{"formula": "gas-phase protolysis MnCp2 + HBr → MnCpBr + CpH", "xc": "r2SCAN-D4//ωB97X-D3(BJ)", "remark": "the same calculation in ωB97M-V missed its lab check on transition metals' reaction enthalpies; a ground state's spin is unsure", "ΔH_rxn at 298 K [kJ/mol]": -65.2}
{"formula": "RhH(PF3)4* → RhH(PF3)3* + PF3* on NH-precovered Rh(111) (5.7 NH/nm²)", "case": "1.57 nm² of surface per periodic cell", "xc": "rev-vdW-DF2", "transition-state Rh–P bond length for the bond being broken [Å]": 2.79, "imaginary frequency of the transition state (magnitude, rigid slab) [cm^-1]": 109, "total net Bader charge of the adsorbed species in the TS geometry [e]": -0.83, "E_ZPE(TS) − E_ZPE(IS) [eV]": -0.01}
{"formula": "zinc-blende ZnSe", "sg": "F-43m", "case": "Si on Zn's site, charge +2", "xc": "DFT-PBEsol", "radial distance R of the 4 nearest Se atoms from Si [Å]": 2.33, "radial force constant kr between Si and each of its 4 nearest Se neighbours [eV/Å²]": 6.6}
{"formula": "amorphous form of In2O3", "case": "O atom (bonded to 4 In at 2.06 to 2.35 Å), undefected host, quenched structure no. 6", "xc": "DFT-r2SCAN", "remark": "such values missed their lab check; a learned potential made the glass", "¹⁷O QCC (C_Q) [MHz]": 2.20, "η (EFG)": 0.18}
{"formula": "monoclinic hafnium oxide", "sg": "P21/c", "case": "complex of a Nb atom occupying a Hf lattice site and a Mg atom occupying a Hf lattice site, charge 0, spin 1/2, about C1 symmetry, nucleus: O with 3 Hf at 2.03 to 2.16 Å, 2.88 Å from the atom with the most spin", "xc": "r2SCAN on HSE06 geometries", "remark": "this charge is never the stable one", "oxygen-17 quadrupole coupling constant (QCC) [MHz]": -0.96, "local spin population from Voronoi analysis [electrons]": 0.037}
{"formula": "interstitial O near the interface of amorphous HfO2 on amorphous Al2O3", "case": "0.9 Å into the amorphous Al2O3 from interface 2, bonded to 2 O at charge +2, bonded to 2 Al + 2 Hf at charge -2", "xc": "DFT-HSE06", "remark": "one site in one model; its depth differs with its charge", "total spin moment in charge state +1 [μB]": 1, "distance from the O atom to its nearest bonded neighbour, O, charge state +1 [Å]": 1.358, "atomic charge of O in the intrinsic atomic orbital basis, charge state +1 [e]": -0.13, "peak single-atom spin from Hirshfeld population analysis, on O, in the +1 charge state [μB]": 0.57}
{"formula": "V_O with added N near the a-Al2O3/a-InGaZn4O7 interface", "case": "0.2 Å deep in a-Al2O3, measured from interface 1", "xc": "HISS", "remark": "one site in one model; a metastable level in HSE06; the defect moves or rebonds away from this site; includes a wider rearrangement of the stack; the same calculation in HSE06 missed its lab check", "ε(+4/+3) − E_VBM, a-InGaZn4O7 [eV]": 1.96}
{"formula": "reaction Mo(PhMe)2* → Mo(PhMe)* + PhMe* on Mo(110) precovered with 9.1 H per nm²", "case": "1.75 nm² of surface per periodic cell", "xc": "harmonic transition-state theory on optB88-vdW//rev-vdW-DF2", "remark": "the same calculation in rev-vdW-DF2 missed its lab check on clean surfaces' barriers; the path may rise further; only an estimate, as no saddle converged; may be too fast, as any rise to the separated fragments isn't counted", "log₁₀ of the forward rate constant kf (s⁻¹) at 200 °C": 2.6, "log₁₀ of the forward rate constant kf (s⁻¹) at 300 °C": 4.3, "log₁₀ of the forward rate constant kf (s⁻¹) at 400 °C": 5.4}